When tetragonal ordered Mg0.5Hg0.25Zn0.25Se (space group I-42m, tetragonal) is calculated with r2SCAN, the magnetic moment per atom is 0.0 μ_B/atom.
We ran PBEsol on orthorhombic ScHf2Sb (scandium hafnium antimonide) (space group Cmcm, orthorhombic) and found that its shear modulus is 47 GPa and its Young modulus is 120 GPa.
When BaSeO4 (space group Pnma) is calculated with HSE06, the computed E_gap is 6.2 eV.
We ran r2SCAN on ZrFe3Ge2 (space group P6/mmm) and found that its formation energy per atom is -0.3 eV/atom.
We ran r2SCAN on the (321) surface of tetragonal AcAu2Cd4 intermetallic (space group I4/mmm, tetragonal) and found that its surface energy γ is 0.6 J/m2.
We ran r2SCAN on tetragonal Cd2HgMg28O32Zn (space group I4/mmm, tetragonal) and found that its r2SCAN electronic dielectric constant is 3.31.
When tetragonal Ag2MgSe4Si (space group I-42m, tetragonal) is calculated with r2SCAN+rVV10, the crystal density is 4.89 g/cm3, the formation energy with respect to competing phases is 55 meV/atom and the cohesive energy of the solid is 3.55 eV/atom.
When the (110) surface of cubic HfOsAs (hafnium osmium arsenide) (space group F-43m, cubic) is calculated with r2SCAN, the work function Φ is 3.8 eV.
We ran r2SCAN on the (112) surface of monoclinic Fe8Co2Si (iron cobalt silicide) (space group C2/m, monoclinic) and found that its work function Φ is 4.8 eV.
When trigonal Zn17MnW18N36 (zinc manganese tungsten nitride) (space group P-3m1, trigonal) is calculated with HSE06, the computed E_gap is 0.9 eV.
When rhombohedral YGa intermetallic (space group R-3m, rhombohedral) is calculated with r2SCAN+rVV10, the shear modulus is 34 GPa and the Young modulus is 83.3 GPa.
When rhombohedral Sc2Zn16Ge (scandium zinc germanide) (space group R3m, rhombohedral) is calculated with r2SCAN, the crystal density is 6.97 g/cm3, the formation energy with respect to competing phases is 26 meV/atom, the cohesive energy of the solid is 2.05 eV/atom and the electronic DOS g(EF) is 0.27 per eV per atom.
We ran DD-RSH-CAM with spin-orbit coupling on Ca2PI (space group R-3m) and found that its computed E_gap is 2.9 eV.
We ran r2SCAN on orthorhombic SrNiAl4 intermetallic (space group Cmcm, orthorhombic) and found that its crystal density is 3.78 g/cm3, its formation energy with respect to competing phases is 76 meV/atom, its cohesive energy of the solid is 3.83 eV/atom and its electronic DOS g(EF) is 0.31 per eV per atom.
When a neutral missing Ce atom in tetragonal Ce3GeO8 (space group I-42m, tetragonal) (cerium chemical potential at its upper limit) is calculated with r2SCAN, the formation energy is 14.4 eV.
When orthorhombic lead cyanamide (space group Pnma, orthorhombic) (scheme: MBD-FI, parts: layers) is calculated with HSE06 without dispersion (on r2SCAN+rVV10's structures), the exfoliation energy (HSE06, no vdW correction) is 1.2 meV Å⁻².